aqueous conversion of [Cd(C2O4)2(H2O)2]²⁻ (distorted octahedral, singlet, ligand bound by 4 carboxyl O) to [Cd(C2O4)2(H2O)3]²⁻ (octahedral, singlet, ligand bound by 3 carboxyl O), balanced by liquid water; ligand, in any protonation state: oxalate
functional: LC-ωPBE-D3(BJ)/SMD//B3LYP-D4 with no outer waters
remark: not checked against measurements
standard Gibbs energy change at 25 °C: 30.6 kJ/mol

pristine Cu(110), ordered monolayer of the phosphonic acid C8H19O3P (R-PO(OH)2 → RPO3H* + ½ H2, R = octyl), 3.72 molecules per nm², 1 per cell
functional: rev-vdW-DF2
remark: not checked against measurements; a thicker slab binds a little more weakly
reaction energy per molecule (from the uncoated surface and the gas, negative if favourable): -2.52 eV
reaction energy per area (from the uncoated surface and the gas, negative if favourable): -9.4 eV/nm²

the reaction SiHCl3* → SiCl3* + H* on Si-terminated tetragonal WSi2(112) precovered with 8.0 Cl per nm², 1.24 nm² cell
functional: r2SCAN+rVV10//rev-vdW-DF2
remark: the same calculation in rev-vdW-DF2 missed its lab check on clean surfaces' barriers; the surface itself rearranges; counts from the reactant's rearranged layer; the top may be too high, as its layer is in a higher form than the reactant's; may include a further rebuilding of the surface
energy of the transition state relative to the gas-phase reactant: 2.53 eV

MgO, zirconium dopant on a magnesium site (Zr_Mg), charge +1, 1 unpaired electron, no free-carrier scattering, 1e20 defects/cm³
functional: r2SCAN + T-matrix and Boltzmann transport
remark: this method missed its lab check on dopants that give free carriers; the defect's scattering is probably a little low; leaves out scattering by the defect's spin or reorientation
lattice thermal conductivity at 200 K: 55.7 W/(m K)
lattice thermal conductivity at 400 K: 29.8 W/(m K)
lattice thermal conductivity at 600 K: 20.0 W/(m K)

reaction Ti(CH3)Cl3* → TiCl3* + CH3* on Al-terminated γ-TiAl(110) precovered with 17.5 Al per nm², 1.37 nm² cell
functional: r2SCAN+rVV10//rev-vdW-DF2
remark: the same calculation in rev-vdW-DF2 missed its lab check on clean surfaces' barriers; the path may rise further; only an estimate, as no saddle converged; the slab's lower magnetic state isn't used
activation barrier from the adsorbed reactant: 0.06 eV
energy of the transition state relative to the gas-phase reactant: -0.34 eV

SiH₂Cl₂(ads) → SiH₂Cl(ads) + Cl(ads) on Si-terminated PtSi(011), axes b < a < c, at an F precoverage of 5.1 nm⁻², 1.58 nm² cell
functional: harmonic transition-state theory on RPBE//rev-vdW-DF2
remark: the surface itself rearranges; the layer rearranges into a higher form than its reference, and a lower one may exist
log10 of the backward rate constant in s⁻¹ (300 °C, per site at unit coverages): 1.5

cubic RuSi (Pm-3m), vacancy-assisted rhenium migration, on Ru's site, paired with a vacancy of Ru
functional: PBEsol on r2SCAN geometries
remark: the same calculation in r2SCAN missed its lab check
activation energy of diffusion at a fixed vacancy concentration: 4.47 eV

the reaction SiFI3* → SiI3* + F* on Si-terminated hexagonal MoSi2(10-11)
functional: RPBE//rev-vdW-DF2
remark: not checked against measurements; the surface itself rearranges; an adsorbate has partly split
reaction energy (each species adsorbed separately): -0.35 eV

aqueous oxidation of the Si-Si bond of SiH(OSiH3)2-SiH3 (a cluster model of silicon's native oxide) by H2O2 with F⁻, 3 further explicit waters, etchant at 1 mol/L, its parts already together, multistep oxidation
functional: B3LYP-D4/C-PCM
remark: this method missed its lab check
Gibbs energy rise at 25 °C (between the two points that set ωB97M-V's barrier): 68.3 kJ/mol

a free-standing (101) film of 6 cation layers cut from tetragonal (P42/nmc) HfO2, indexed on a 3.6 × 3.6 × 5.2 Å cell, with 2 H2O taken up on each face, doped with 2 Al for Hf and 1 O vacancy per 45 Å² cell, dopants in the middle layers
functional: r2SCAN+rVV10
remark: not checked against measurements; sensitive to the arrangement of H; the k-mesh can miss a band edge
ionisation energy (face with the higher vacuum level before doping): 6.04 eV
ionisation energy (face with the lower vacuum level before doping): 6.94 eV
electron affinity (face with the higher vacuum level before doping): 2.23 eV
electron affinity (face with the lower vacuum level before doping): 3.12 eV
calculated band gap (counting any surface states): 3.8 eV

aqueous Si-O scission with NH₃ as the etching species (SiF₃-OSiH₃ cluster for SiO₂), 3 further explicit waters, etchant at 1 mol/L, associative path
functional: DLPNO-CCSD(T)/CBS//B3LYP-D4 plus ωB97M-V/SMD solvation
remark: this method missed its lab check; the change with temperature is unreliable; another of the molecules may react from a side branch more easily
log10 of the Eyring rate per bond in s⁻¹ (80 °C, 1 mol/L of etchant): 5.0

NH₂/H-terminated GaN(10-10) (NH₂ on every top Ga, H on every top N) with 2.0 NH₂ nm⁻² exchanged for Cl, 0.99 nm² cell
functional: r2SCAN+rVV10
highest occupied level of the slab's upper half (relative to vacuum): -6.07 eV
lowest unoccupied level of the slab's upper half (relative to vacuum): -3.29 eV